## Ta6Mo5Mn(101) surface (Immm), terminated by half a plane of MoMn, with 2 Ta beneath
r²SCAN results
outward relaxation of surface Mn atoms relative to the slab center: -0.02 Å
outward relaxation of surface Mo atoms relative to the slab center: -0.19 Å

## zinc-blende ZnSe(100) surface, terminated by half a plane of Zn, with Se beneath, from the bulk band edges
r²SCAN results
electron affinity (EA): 3.75 eV
measured: ZnSe (F-43m): electron affinity = 4.06 eV

## C8H12Li2N2O13(010) surface (P21/m), terminated by 2 H, with C2HO2 beneath
r²SCAN+rVV10 results
filled surface-state level above E_v: 0.33 eV
mean tensile surface stress (τ_11 + τ_22)/2: 0.3 N/m

## GaAlTe3(010) surface (Cc), AlTe2-terminated, with Te beneath
r²SCAN+rVV10 results
E_CBM − E_SS (lowest unoccupied surface state): 0.11 eV
mean tensile surface stress (τ_11 + τ_22)/2: 0.0 N/m